DFT results

crystal & symmetry & case & theory & remark & result \\
\hline
layered hexagonal GaN alloyed with In (33.3% of the cation sublattice), flat layers imposed & - & stress-free, Ga32In16N48 SQS supercell, one configuration & HSE06 on r²SCAN+rVV10 geometries & this method missed its lab check & calculated band gap (counting any defect levels) 1.94 eV \\
phosphorus-doped 4H-SiC (P6_3mc) containing 1.3×10²¹ cm⁻³ of substitutional P_C (2.78% of that sublattice) & - & ordered array of neutral impurities on hexagonal (h) sites, 4 nearest-neighbor Si, pure host's r2SCAN lattice, local symmetry 3m, spin-orbit coupling neglected & HSE06 on r²SCAN geometries & not checked against measurements; another form is close in energy, and other methods may prefer it & Fermi level above the conduction band edge (undoped host with as many electrons in jellium) 0.384 eV \\
boron arsenide (BAs) & F-43m, #216 & Sn solute atom at an B lattice site, coherent TB on (111),, rotation twin, charge state +1, relative to the same bulk site on the lower-energy side of the polar boundary & HSE06 on r²SCAN geometries (VASP) & not checked against measurements; uncertain by about 0.005 eV from the potential step across the fault & site energy (1.1 Å from the fault's middle towards the anion face, in hexagonal stacking) -0.124 eV; site energy (1.7 Å from the fault's middle towards the cation face, in cubic stacking) -0.051 eV \\
electron-induced heterolytic cleavage IrO2I2 → IrOI2⁺ + O⁻ in the gas phase & - & - & r²SCAN-D4//ωB97X-D3(BJ) & not checked against measurements; a ground state's spin is unsure & thermochemical threshold energy at 0 K 10.95 eV \\
reaction SiH3* → SiH2* + H* on Si-terminated ZrSi2(021) (axes c < a < b) & - & - & r²SCAN+rVV10//rev-vdW-DF2 & not checked against measurements & reaction energy (each species adsorbed separately) -0.37 eV \\
free-standing (011) slab of monoclinic (P21/c) Hf0.5Zr0.5O2 with 8 cation layers & - & hafnium and zirconium occupying alternate planes, 4 H2O added to each face of the 38 Å² cell & one-shot HSE06 on r²SCAN+rVV10 orbitals and geometries & not checked against measurements; some molecules are loosely bound and turn easily; sensitive to the arrangement of H & change in ionisation energy from the bare film (from the bulk band edge, mean of both faces) -1.03 eV \\
the gas-phase dissociation FeF(CO) → Fe(CO) + F & - & - & PBE0-D3(BJ)//ωB97X-D3(BJ) & not checked against measurements; a ground state's spin is unsure & bond dissociation energy at 0 K 5.58 eV \\
amorphous InGaZnO4 cooled from the melt at 270 K/ps & - & In atom (bonded to 6 O; 3.54 Å from the defect) at interstitial H (charge -1; as a hydroxyl; nearest metals Zn at 2.6 Å, In at 2.7 Å, In at 2.7 Å, In at 2.7 Å and In at 2.9 Å) & r2SCAN meta-GGA & such values missed their lab check, which had only other elements; a learned potential made the glass; it may ionize in a larger cell; metals trap two of the electrons, and in HSE06 such forms are almost never as stable as charge +1 & quadrupole coupling C_Q of ¹¹⁵In -97 MHz; field-gradient asymmetry η 0.34 \\
reaction Rh(hfac)(CO)2(g) + 2 CH3CH2OH(g) → Rh(s) + 2 CH2CO(g) + 3/2 C2H2(g) + 4 CO(g) + 6 HF(g) & - & hfac: hexafluoroacetylacetonate & rev-vdW-DF2 & this method missed its lab check, putting depositions too far uphill & electronic reaction energy 8.06 eV; reaction free energy with each gas at 1 bar (200 °C) -0.56 eV; reaction free energy with each gas at 1 bar (300 °C) -2.17 eV; reaction free energy with each gas at 1 bar (400 °C) -3.77 eV \\
gaseous Mo(OAc)2⁻ & - & sextet, anion of: bis(acetato)molybdenum & B2GP-PLYP-D3(BJ)//ωB97X-D3(BJ) & a ground state's spin is unsure & electronic energy of the quartet relative to the sextet 0.17 eV \\
MgF2(110) surface & - & reaction Mg* + 2 F* + 2 Hhfac(g) → Mg vacancy + Mg(hfac)2(g) + 2 HF(g) at a top Mg atom (originally bonded to 5 F), periodic surface cell, 1.58 nm² in area & r²SCAN+rVV10 & this method missed its lab check on which materials etch & overall reaction energy per atom removed 4.31 eV \\
otherwise Cl-covered Si(001)-2×1 & - & reaction GeH3C4H9(g) → GeH2C4H9* + H* (dissociative adsorption) at the two atoms of one dimer (bare Si and bare Si), 2.36 nm² cell & r²SCAN+rVV10 & this method missed its lab check on barriers & activation barrier (from the adsorbed state) 0.31 eV; transition-state energy (relative to the separated reactants) -0.76 eV; reverse barrier 1.66 eV; overall barrier (largest rise from any state to a later one) 0.31 eV \\
CH3N(CH)CH2/Ir(111) adsorption system & - & - & rev-vdW-DF2 & - & shortest bond from adsorbate C to surface Ir 2.04 Å; shortest bond from adsorbate N to surface Ir 2.11 Å; longest C-N bond length within the adsorbate 1.50 Å \\
formation of OsC4O4(g) from 1/3 Os3(CO)12(s) & - & molecular crystal, space group P21/c, Z = 4 in the primitive cell & rev-vdW-DF2 & this method missed its lab check on differences between like compounds; probably too high, as the crystal has no thermal expansion or disorder & sublimation entropy at 298 K and 1 bar 210 J/(mol K) \\
Gd:Hf0.5Zr0.5O2 in the antipolar Pbca phase, 12.5 cation% Gd, with compensating V_O on 3.12% of O sites & - & stress-free, Hf14Zr14Gd4O62 SQS supercell, one configuration & DFT-LDA & not checked against measurements & shortest edge of the pseudocubic cell 5.040 Å; middle edge of the pseudocubic cell 5.087 Å; longest edge of the pseudocubic cell 5.186 Å \\
Si2H6* → SiH3SiH2* + H* on Ru(0001) precovered with 11.8 Si/nm² & - & slab area 1.02 × 10⁻¹⁴ cm² per cell & harmonic transition-state theory on optB88-vdW//rev-vdW-DF2 & the same calculation in rev-vdW-DF2 missed its lab check on clean surfaces' barriers; the surface itself rearranges; the layer rearranges into a lower form than its reference; the layer has a lower arrangement that the search missed & log10 of the backward rate constant in s⁻¹ (300 °C, per site at unit coverages) -1.7 \\